crystal; system; method; remark; dissociation energy at 0 K [eV]
Fe(CO)2(PH3)⁺ formation via neutral loss of CO from Fe(CO)3(PH3)⁺ in the gas phase; -; ωB97M-V//ωB97X-D3(BJ); "not checked against measurements; far from the other functionals; a ground state's spin is unsure"; 0.78
gas-phase dissociation AuMe(CNMe)⁺ → AuMe + CNMe⁺; CNMe: methyl isocyanide; ωB97M-V//ωB97X-D3(BJ); not checked against measurements; 5.06
gas-phase elimination of atomic fluorine from SeOF3⁺ yielding SeOF2⁺; -; ωB97M-V//ωB97X-D3(BJ); not checked against measurements; 2.33
the gas-phase dissociation CH2SiH3⁺ (rearranged) → SiH2CH2⁺ + H; parent molecule: silylmethyl radical; ωB97M-V//ωB97X-D3(BJ); not checked against measurements; 4.13
Si(NH2)⁺ formation via neutral loss of NH2 from Si(NH2)2⁺ in the gas phase; -; ωB97M-V//ωB97X-D3(BJ); not checked against measurements; 2.68
NiPr2⁻ + ZnCl fragmentation channel of gas-phase ZnCl(NiPr2)⁻; -; ωB97M-V//ωB97X-D3(BJ); not checked against measurements; 2.68
loss of Br⁻ from gaseous CrBr3⁻ to give CrBr2; -; ωB97M-V//ωB97X-D3(BJ); not checked against measurements; 2.88
the gas-phase dissociation PFBr⁻ → PBr⁻ + F; -; ωB97M-V//ωB97X-D3(BJ); not checked against measurements; 4.93
gas-phase dissociation Sn(NMe2)⁺ → Sn + NMe2⁺; -; ωB97M-V//ωB97X-D3(BJ); "not checked against measurements; an atom's spin-orbit lowering may be too small; a ground state's spin is unsure; the ion is taken intact, though it has a lower isomer"; 4.97
gas-phase dissociation BEt2Cl⁺ → BEtCl + C2H5⁺; -; ωB97M-V//ωB97X-D3(BJ); not checked against measurements; 2.73
gas-phase dissociation Te(SiMe3)Cl⁻ → TeCl + SiMe3⁻; -; ωB97M-V//ωB97X-D3(BJ); not checked against measurements; 3.72
TaI5⁺(g) dissociating from its rearranged geometry to TaI4(g) and I⁺(g); -; ωB97M-V//ωB97X-D3(BJ); "not checked against measurements; includes a large, rough spin-orbit shift"; 3.74
the gas-phase dissociation HfS2⁻ → HfS⁻ + S; -; ωB97M-V//ωB97X-D3(BJ); not checked against measurements; 5.83
gas-phase dissociation SnMe(OH)2⁻ → SnMe(OH) + OH⁻; -; ωB97M-V//ωB97X-D3(BJ); not checked against measurements; 2.99
gas-phase NH2 elimination from TaF(NH2)⁻ yielding TaF⁻; -; ωB97M-V//ωB97X-D3(BJ); "not checked against measurements; a ground state's spin is unsure"; 4.64
gas-phase dissociation Sn(CH2SiMe3)Cl3⁺ → Sn(CH2SiMe3)Cl2⁺ + Cl; -; ωB97M-V//ωB97X-D3(BJ); "not checked against measurements; the ion is at best metastable"; 1.52